Calculated properties

Calculations on Ir₂SiZr (space group Cmcm, orthorhombic) with vdW-DF-cx yield a density of states within about 0.2 eV of the Fermi energy of 0.577 states/eV per atom.
With rev-vdW-DF2, we obtain for Co₃GeTe₂ (space group P6₃/mmc, hexagonal) a density of states within about 0.4 eV of the Fermi energy of 1.098 states/eV per atom, a spin polarisation in the vicinity of the Fermi level of -27.88 % and a maximum atom-resolved spin moment of 0.435 μB.
With PBEsol+DMFT, we obtain for GeMo₃Si₅ (space group I4mm, tetragonal) a largest local d moment surviving at long times in the paramagnet of 0.059 μB, a largest equal-time local magnetic moment of any d shell of 1.682 μB and a quasiparticle mass enhancement factor m*/mb of 1.057.
Calculations on BiCeTe (space group P4/nmm, tetragonal) with LDA yield a density of states within about 0.2 eV of the Fermi energy of 3.819 states/eV per atom, a spin polarisation in the vicinity of the Fermi level of 86.19 % and a maximum atom-resolved spin moment of 0.714 μB.
Calculations on B₂InO₆Sc (space group R3̄, rhombohedral) with PET-OMat-S (machine-learned potential) yield a frequency of the lowest Γ-point optical mode (negative values denote imaginary frequencies) of 171.0 cm-1.
With PBEsol, we obtain for CuHf₅Mn₄ (space group P4/mmm, tetragonal) (remark: without LO-TO splitting) a maximum zone-center phonon frequency (no LO-TO splitting) of 221 cm-1.
With PBEsol, we obtain for FeNTi₂ (space group R3̄m, rhombohedral) (remark: without LO-TO splitting) a maximum zone-center phonon frequency (no LO-TO splitting) of 578 cm-1.
Calculations on Bi₂S₃Sb₂Te₃ (space group Pm, monoclinic) with LDA (remark: doubtful: it includes the strain energy of another functional's geometry) yield an enthalpy of formation of -0.22 eV atom⁻¹.
With TPSS, we obtain for CdSe₄SnZn (space group I4̄, tetragonal) a calculated minimum direct band gap of 1.092 eV.
With r2SCAN+SOC, we obtain for MoU₂ (space group I4/mmm, tetragonal) a density of states within about 0.2 eV of the Fermi energy of 2.207 states/eV per atom and an average Fermi velocity of 2.088 10⁵ m/s.
Calculations on Mo₂Ta₂W₃ (space group R3̄m, rhombohedral) (+1% (0001) biaxial strain) with r2SCAN+SOC yield a density of states within about 0.2 eV of the Fermi energy of 0.383 states/eV per atom.
With HSE06, we obtain for O₅Ti₄ (space group I4/m, tetragonal) (uniaxial ε_[001] = +3%, ε⊥ = 0) a density of states within about 0.2 eV of the Fermi energy of 0.249 states/eV per atom, a strain energy of 12.77 meV atom⁻¹ and a uniaxial normal stress (compression negative) of 13.13 GPa.
With PBEsol, we obtain for Li7TaO6 (space group R3) (remark: doubtful) a me* of 2.39 m₀.
Calculations on BaGeS₄Sr (space group P2₁/m, monoclinic) (under uniaxial strain of -1.6% in the [100] direction) with HLE16 yield a calculated minimum direct band gap of 3.170 eV.
With PET-OMAD-S (machine-learned potential), we obtain for Ba₄Hf₃O₁₀ (space group I4/mmm, tetragonal) (under uniaxial strain of -2% in the [001] direction) a volume of 15.0 Å3/atom.
With r2SCAN+D3(BJ), we obtain for Cl₆Cu₂Rh (space group R3̄, rhombohedral) a magnetic moment of 0.11 μB/atom.